Simulation summary

Q: What does GGA-PBEsol give for W segregated at the Σ9 (221)[1-10] symmetric tilt grain boundary in bcc Mo (one solute atom per 0.89 nm²) (remark: the same calculation in r2SCAN missed its lab check)?
A: The solute binding energy at the most stable site relative to a substitutional site in bulk Mo, negative if bound is 0.00 eV.